{"formula": "B at the Ir/TaN coincidence phase boundary, (111) plane of Ir against the N-terminated (0001) plane of WC-type TaN", "case": "one solute atom per 1.02 nm², matched at 16:13 surface cells, rotated by 13.9°, TaN strained by 2.7% and 2.7%", "xc": "r²SCAN", "remark": "not checked against measurements; an idealized interface, with no sites tried inside the TaN", "solute binding energy at the most stable site relative to an interstitial site in bulk Ir, negative if bound [eV]": -1.89}